[MACE-MPA-0+D3(BJ) (machine-learned potential)] BrF3 (space group Cmc21), -0.5% biaxial strain in the (001) plane: strain-induced change in total energy = 0.027 meV/atom, avg. in-plane stress (+ = tension) = -0.047 GPa
[rSCAN] ordered Sn0.5Ge0.125Si0.375 (space group Pmm2, #25), +2.4% biaxial (010) strain at constant perpendicular cell length: strain-induced change in total energy = 13.87 meV/atom, avg. in-plane stress (+ = tension) = 3.180 GPa
[SevenNet-l3i5 (machine-learned potential)] HfSnGe2O8 (space group I-4, #82), +1.6% axial strain in the [001] direction: strain-induced change in total energy = 1.446 meV/atom, uniaxial stress σ (positive in tension) = 2.663 GPa
[PET-MAD-S 1.6 (machine-learned potential)] beta-TaNO, +0.75% axial strain in the [100] direction: strain-induced change in total energy = 0.636 meV/atom, uniaxial stress σ (positive in tension) = 2.567 GPa
[PET-MAD-S 1.6 (machine-learned potential)] HfSiO4 (space group Cmmm), +1.2% biaxial strain in the (100) plane: strain-induced change in total energy = 4.513 meV/atom, avg. in-plane stress (+ = tension) = 5.972 GPa
[GFN1-xTB (tight binding)] CoNiSi2 (space group Pmn21, #31), -1.5% biaxial (100) strain at constant perpendicular cell length: strain-induced change in total energy = 6.016 meV/atom, avg. in-plane stress (+ = tension) = -5.154 GPa
[PET-OMAD-S (machine-learned potential)] MgZn5O6 (space group P-3m1, #164), -3% axial strain in the [11-20] direction: strain-induced change in total energy = 6.582 meV/atom, uniaxial stress σ (positive in tension) = -7.434 GPa
[rigid-ion Morse (force field)] ordered Ba0.5Sr0.5TiO3 (space group P4/mmm, #123), +1.5% shear, axes [110] and [001]: strain-induced change in total energy = 1.105 meV/atom, shearing stress = 1.897 GPa
[DFT-PBEsol] CuAu-ordered Ga2AsSb (space group P-4m2), +1% biaxial strain in the (001) plane: strain-induced change in total energy = 1.378 meV/atom, avg. in-plane stress (+ = tension) = 0.874 GPa
[MACE-MPA-0 (machine-learned potential)] HfZrGe2O8 (space group I-4), -1% uniaxial strain along [110]: strain-induced change in total energy = 0.925 meV/atom, uniaxial stress σ (positive in tension) = -2.707 GPa
[PET-OMat-S (machine-learned potential)] In4AlP5 (space group R3m), -3% biaxial strain in the (0001) plane: strain-induced change in total energy = 20.18 meV/atom, avg. in-plane stress (+ = tension) = -4.439 GPa
[CHGNet 0.3.0 (machine-learned potential)] V6O13 (space group C2/m, #12), -1.5% equibiaxial strain in (001): strain-induced change in total energy = 4.537 meV/atom, avg. in-plane stress (+ = tension) = -4.025 GPa